First-principles data

compound, space group, case, method, remark, result
monoclinic lithium tantalum oxide Li5TaO5, C2/m, "Co_Li center, atomic position 4i: 0.29, 0, 0.15", r2SCAN with HSE06 band edges, -, (0/+) defect level above the top of the valence band 3.83 eV; donor ionization energy (0/+) 1.54 eV; acceptor ionization energy (-/0) 4.58 eV; (-/0) defect level below the bottom of the conduction band 0.78 eV; (2-/-) defect level above the top of the valence band 4.98 eV; (2-/-) defect level below the bottom of the conduction band 0.39 eV
cubic Y2O3, Ia-3, Ge on Y's site, PBE0, some electrons of Ge_Y(-2) may be the host's own; some electrons of Ge_Y(-3) may be the host's own, (3-/2-) defect level above the top of the valence band 5.68 eV
defect chalcopyrite Al2CdTe4, -, Te_Cd center, DFT-HSE06, further charges may be stable, (+/2+) defect level above the top of the valence band 0.20 eV; (+/2+) defect level below the bottom of the conduction band 2.37 eV; (0/+) defect level above the top of the valence band 0.59 eV; donor ionization energy (0/+) 1.98 eV; (2-/0) defect level above the top of the valence band 1.63 eV; (2-/0) defect level below the bottom of the conduction band 0.94 eV
cubic ordered In1.5Ga0.5O3, Ia-3, N_O center, r2SCAN with HSE06 band edges, -, (2+/3+) defect level above the top of the valence band 1.13 eV; (2+/3+) defect level below the bottom of the conduction band 1.61 eV; acceptor ionization energy (-/0) 2.02 eV; (-/0) defect level below the bottom of the conduction band 0.73 eV
Ba2TiS4, P21/m, interstitial Ba, DFT-HSE06, further charges may be stable, (+/2+) defect level above the top of the valence band 2.54 eV; (+/2+) defect level below the bottom of the conduction band 0.76 eV
AlTaO4, C2/m, Ta on Al's site, DD-RSH-CAM, -, (+/2+) defect level above the top of the valence band 5.26 eV; (+/2+) defect level below the bottom of the conduction band 2.20 eV; (0/+) defect level above the top of the valence band 5.96 eV; donor ionization energy (0/+) 1.51 eV; acceptor ionization energy (-/0) 6.28 eV; (-/0) defect level below the bottom of the conduction band 1.19 eV
cubic Hf3N4, I-43d, P on N's site, DFT-HSE06, -, (0/2+) defect level above the top of the valence band 0.55 eV; (0/2+) defect level below the bottom of the conduction band 1.39 eV
alpha-quartz-type GaAsO4, P3_121, Mo_As center, r2SCAN with HSE06 band edges, further charges may be stable, (-/+) defect level above the top of the valence band 4.42 eV; (-/+) defect level below the bottom of the conduction band 0.98 eV